r2SCAN predicts that the (100) surface of SrInAlTe4 (space group P4/nbm) (4.1 Å film) has an electron affinity of 3.65 eV.